Calculated properties

CrNi6Zn [P4/mmm]
functional: r²SCAN
V$_{zz}$(Cr): 0.74 ×10²¹ V/m²
Cr quadrupolar asymmetry parameter η$_Q$: 0.00
Cr quadrupolar coupling constant C$_Q$ (absolute value): 2.69 MHz
maximum chromium nuclear quadrupole resonance (NQR) frequency: 1.35 MHz
V$_{zz}$(Zn): 0.39 ×10²¹ V/m²
Zn quadrupolar asymmetry parameter η$_Q$: 0.00

Cr(C$_3$H$_6$O)$_2$(SCN)$_2$ [P$\bar{1}$, #2]
functional: r²SCAN+rVV10
V$_{zz}$(S): 20.0 ×10²¹ V/m²
S quadrupolar asymmetry parameter η$_Q$: 0.12
S quadrupolar coupling constant C$_Q$ (absolute value): 33.6 MHz
maximum sulfur nuclear quadrupole resonance (NQR) frequency: 16.9 MHz

In2Hf3Se6 [C2/m]
functional: r²SCAN+rVV10
V$_{zz}$(In): -2.86 ×10²¹ V/m²
In quadrupolar asymmetry parameter η$_Q$: 0.07
In quadrupolar coupling constant C$_Q$ (absolute value): 53.5 MHz
maximum indium nuclear quadrupole resonance (NQR) frequency: 8.91 MHz

Ta2GeC [R3m]
functional: r²SCAN
V$_{zz}$(Ge): -10.1 ×10²¹ V/m²
Ge quadrupolar asymmetry parameter η$_Q$: 0.00
Ge quadrupolar coupling constant C$_Q$ (absolute value): 48.1 MHz
maximum germanium nuclear quadrupole resonance (NQR) frequency: 8.01 MHz
V$_{zz}$(C): -0.13 ×10²¹ V/m²
C quadrupolar asymmetry parameter η$_Q$: 0.00

Mg3MnS4 [P-43m]
functional: r²SCAN
V$_{zz}$(Mg): 0.038 ×10²¹ V/m²
Mg quadrupolar asymmetry parameter η$_Q$: 0.00
Mg quadrupolar coupling constant C$_Q$ (absolute value): 0.182 MHz
maximum magnesium nuclear quadrupole resonance (NQR) frequency: 0.055 MHz
V$_{zz}$(Mn): 0.011 ×10²¹ V/m²
Mn quadrupolar asymmetry parameter η$_Q$: 0.00

CaMg(AsO4)F [C2/c]
functional: r²SCAN
V$_{zz}$(F): -3.59 ×10²¹ V/m²
F quadrupolar asymmetry parameter η$_Q$: 0.60

intermetallic Sc$_3$ZrSn$_2$ [P$\bar{4}$m2, #115]
functional: r²SCAN
V$_{zz}$(Zr): -3.72 ×10²¹ V/m²
Zr quadrupolar asymmetry parameter η$_Q$: 0.09
Zr quadrupolar coupling constant C$_Q$ (absolute value): 15.8 MHz
maximum zirconium nuclear quadrupole resonance (NQR) frequency: 4.74 MHz
V$_{zz}$(Sn): -1.86 ×10²¹ V/m²
Sn quadrupolar asymmetry parameter η$_Q$: 0.47

UOAt [P4/nmm, #129]
functional: r²SCAN+rVV10
V$_{zz}$(O): 0.34 ×10²¹ V/m²
O quadrupolar asymmetry parameter η$_Q$: 0.39
O quadrupolar coupling constant C$_Q$ (absolute value): 0.208 MHz
maximum oxygen nuclear quadrupole resonance (NQR) frequency: 0.061 MHz
V$_{zz}$(At): -5.33 ×10²¹ V/m²
At quadrupolar asymmetry parameter η$_Q$: 0.34

CuRhSnS$_4$ (copper rhodium tin sulfide) [Imma, #74]
functional: r²SCAN
V$_{zz}$(Sn): -4.94 ×10²¹ V/m²
Sn quadrupolar asymmetry parameter η$_Q$: 0.44

AlTi$_4$S$_8$ (aluminum titanium sulfide) [R$\bar{3}$m, #166]
functional: r²SCAN
V$_{zz}$(Al): 0.29 ×10²¹ V/m²
Al quadrupolar asymmetry parameter η$_Q$: 0.08
Al quadrupolar coupling constant C$_Q$ (absolute value): 1.03 MHz
maximum aluminum nuclear quadrupole resonance (NQR) frequency: 0.309 MHz

Gd$_2$Sc$_2$Ge$_2$O [I4/mmm, #139]
functional: r²SCAN
V$_{zz}$(O): 2.75 ×10²¹ V/m²
O quadrupolar asymmetry parameter η$_Q$: 0.00
O quadrupolar coupling constant C$_Q$ (absolute value): 1.70 MHz
maximum oxygen nuclear quadrupole resonance (NQR) frequency: 0.510 MHz

CdBeTe2 [Pmn21]
functional: r²SCAN+rVV10
V$_{zz}$(Cd): -2.12 ×10²¹ V/m²
Cd quadrupolar asymmetry parameter η$_Q$: 0.02
V$_{zz}$(Be): -0.066 ×10²¹ V/m²
Be quadrupolar asymmetry parameter η$_Q$: 0.34
Be quadrupolar coupling constant C$_Q$ (absolute value): 0.084 MHz
maximum beryllium nuclear quadrupole resonance (NQR) frequency: 0.043 MHz

Hf$_6$CO [C2/m, #12]
functional: r²SCAN
V$_{zz}$(C): -0.56 ×10²¹ V/m²
C quadrupolar asymmetry parameter η$_Q$: 0.59
V$_{zz}$(O): -0.96 ×10²¹ V/m²
O quadrupolar asymmetry parameter η$_Q$: 0.23
O quadrupolar coupling constant C$_Q$ (absolute value): 0.594 MHz
maximum oxygen nuclear quadrupole resonance (NQR) frequency: 0.176 MHz

intermetallic Mg$_2$In$_6$Sn [P$\bar{1}$, #2]
functional: r²SCAN
V$_{zz}$(Mg): 0.58 ×10²¹ V/m²
Mg quadrupolar asymmetry parameter η$_Q$: 0.85
Mg quadrupolar coupling constant C$_Q$ (absolute value): 2.77 MHz
maximum magnesium nuclear quadrupole resonance (NQR) frequency: 0.751 MHz
V$_{zz}$(Sn): -12.7 ×10²¹ V/m²
Sn quadrupolar asymmetry parameter η$_Q$: 0.47

Ti$_3$CuAl$_2$C (titanium copper aluminum carbide) [Fd$\bar{3}$m, #227]
functional: r²SCAN
V$_{zz}$(Ti): -7.05 ×10²¹ V/m²
Ti quadrupolar asymmetry parameter η$_Q$: 0.08
Ti quadrupolar coupling constant C$_Q$ (absolute value): 42.1 MHz
maximum titanium nuclear quadrupole resonance (NQR) frequency: 9.02 MHz
V$_{zz}$(Cu): 0.16 ×10²¹ V/m²
Cu quadrupolar asymmetry parameter η$_Q$: 0.00

ordered Rb$_{1.5}$Na$_{0.5}$PaTe$_3$ [C2/m, #12]
functional: r²SCAN+rVV10
V$_{zz}$(Na): 0.164 ×10²¹ V/m²
Na quadrupolar asymmetry parameter η$_Q$: 0.43
Na quadrupolar coupling constant C$_Q$ (absolute value): 0.412 MHz
maximum sodium nuclear quadrupole resonance (NQR) frequency: 0.212 MHz

intermetallic V$_{12}$Ga$_3$Sn [Pmmm, #47]
functional: r²SCAN
V$_{zz}$(Sn): 1.93 ×10²¹ V/m²
Sn quadrupolar asymmetry parameter η$_Q$: 0.73

intermetallic Rh$_2$CuAl$_3$ [Cmmm, #65]
functional: r²SCAN
V$_{zz}$(Rh): -2.01 ×10²¹ V/m²
Rh quadrupolar asymmetry parameter η$_Q$: 0.76
V$_{zz}$(Cu): 1.35 ×10²¹ V/m²
Cu quadrupolar asymmetry parameter η$_Q$: 0.12
Cu quadrupolar coupling constant C$_Q$ (absolute value): 7.19 MHz
maximum copper nuclear quadrupole resonance (NQR) frequency: 3.60 MHz

KAm2NbO6 [C2/m]
functional: r²SCAN
V$_{zz}$(K): 2.30 ×10²¹ V/m²
K quadrupolar asymmetry parameter η$_Q$: 0.52
K quadrupolar coupling constant C$_Q$ (absolute value): 3.35 MHz
maximum potassium nuclear quadrupole resonance (NQR) frequency: 1.75 MHz
V$_{zz}$(Nb): 8.61 ×10²¹ V/m²
Nb quadrupolar asymmetry parameter η$_Q$: 0.01

ordered Rb$_{1.5}$Na$_{0.5}$CeS$_3$ [C2/m, #12]
functional: r²SCAN+rVV10
V$_{zz}$(Na): 0.42 ×10²¹ V/m²
Na quadrupolar asymmetry parameter η$_Q$: 0.35
Na quadrupolar coupling constant C$_Q$ (absolute value): 1.06 MHz
maximum sodium nuclear quadrupole resonance (NQR) frequency: 0.543 MHz
V$_{zz}$(Ce): 5.26 ×10²¹ V/m²
Ce quadrupolar asymmetry parameter η$_Q$: 0.09

Li2RhCl6 [#14]
functional: r²SCAN
V$_{zz}$(Li): 0.066 ×10²¹ V/m²
Li quadrupolar asymmetry parameter η$_Q$: 0.50
Li quadrupolar coupling constant C$_Q$ (absolute value): 0.064 MHz
maximum lithium nuclear quadrupole resonance (NQR) frequency: 0.033 MHz
V$_{zz}$(Rh): -17.0 ×10²¹ V/m²
Rh quadrupolar asymmetry parameter η$_Q$: 0.43

intermetallic CoRhAl$_2$ [P4/mmm, #123]
functional: r²SCAN
V$_{zz}$(Al): -0.66 ×10²¹ V/m²
Al quadrupolar asymmetry parameter η$_Q$: 0.45
Al quadrupolar coupling constant C$_Q$ (absolute value): 2.33 MHz
maximum aluminum nuclear quadrupole resonance (NQR) frequency: 0.675 MHz

ZrRuAs (zirconium ruthenium arsenide) [Pnma, #62]
functional: r²SCAN
V$_{zz}$(Zr): -5.15 ×10²¹ V/m²
Zr quadrupolar asymmetry parameter η$_Q$: 0.26
Zr quadrupolar coupling constant C$_Q$ (absolute value): 21.9 MHz
maximum zirconium nuclear quadrupole resonance (NQR) frequency: 6.49 MHz
V$_{zz}$(Ru): 3.91 ×10²¹ V/m²
Ru quadrupolar asymmetry parameter η$_Q$: 0.19

K2CePd3S6 [#69]
functional: r²SCAN+rVV10
V$_{zz}$(Ce): -7.27 ×10²¹ V/m²
Ce quadrupolar asymmetry parameter η$_Q$: 0.21

intermetallic SrSc$_2$Pd$_9$ [R$\bar{3}$m, #166]
functional: r²SCAN
V$_{zz}$(Sr): 5.42 ×10²¹ V/m²
Sr quadrupolar asymmetry parameter η$_Q$: 0.00
Sr quadrupolar coupling constant C$_Q$ (absolute value): 40.0 MHz
maximum strontium nuclear quadrupole resonance (NQR) frequency: 6.66 MHz
V$_{zz}$(Sc): 0.63 ×10²¹ V/m²
Sc quadrupolar asymmetry parameter η$_Q$: 0.00

SrCoOSe [P6$_3$mc, #186]
functional: r²SCAN
V$_{zz}$(Se): -6.08 ×10²¹ V/m²
Se quadrupolar asymmetry parameter η$_Q$: 0.12

Eu2Be2GeO7 [P-421m]
functional: r²SCAN
V$_{zz}$(Be): -0.42 ×10²¹ V/m²
Be quadrupolar asymmetry parameter η$_Q$: 0.60
Be quadrupolar coupling constant C$_Q$ (absolute value): 0.535 MHz
maximum beryllium nuclear quadrupole resonance (NQR) frequency: 0.283 MHz
V$_{zz}$(Ge): 1.04 ×10²¹ V/m²
Ge quadrupolar asymmetry parameter η$_Q$: 0.25

CsRbHfBr$_6$ (cesium rubidium hafnium bromide) [P$\bar{3}$1c, #163]
functional: r²SCAN+rVV10
V$_{zz}$(Br): 15.8 ×10²¹ V/m²
Br quadrupolar asymmetry parameter η$_Q$: 0.12
Br quadrupolar coupling constant C$_Q$ (absolute value): 118 MHz
maximum bromine nuclear quadrupole resonance (NQR) frequency: 59.0 MHz

LaMg2Al2 [I4/mmm]
functional: r²SCAN
V$_{zz}$(La): 7.77 ×10²¹ V/m²
La quadrupolar asymmetry parameter η$_Q$: 0.00
La quadrupolar coupling constant C$_Q$ (absolute value): 38.7 MHz
maximum lanthanum nuclear quadrupole resonance (NQR) frequency: 8.29 MHz
V$_{zz}$(Mg): -0.80 ×10²¹ V/m²
Mg quadrupolar asymmetry parameter η$_Q$: 0.00

CaAu$_2$Cl$_8$ (calcium gold chloride) [C2/c, #15]
functional: r²SCAN+rVV10
V$_{zz}$(Ca): 0.81 ×10²¹ V/m²
Ca quadrupolar asymmetry parameter η$_Q$: 0.02
Ca quadrupolar coupling constant C$_Q$ (absolute value): 0.800 MHz
maximum calcium nuclear quadrupole resonance (NQR) frequency: 0.171 MHz

intermetallic Li$_2$CuAl$_2$ [R$\bar{3}$m, #166]
functional: r²SCAN
V$_{zz}$(Li): -0.08 ×10²¹ V/m²
Li quadrupolar asymmetry parameter η$_Q$: 0.00
Li quadrupolar coupling constant C$_Q$ (absolute value): 0.078 MHz
maximum lithium nuclear quadrupole resonance (NQR) frequency: 0.039 MHz
V$_{zz}$(Cu): -0.29 ×10²¹ V/m²
Cu quadrupolar asymmetry parameter η$_Q$: 0.00

CdTaO$_3$F [P2$_1$/m, #11]
functional: r²SCAN
V$_{zz}$(F): -5.78 ×10²¹ V/m²
F quadrupolar asymmetry parameter η$_Q$: 0.87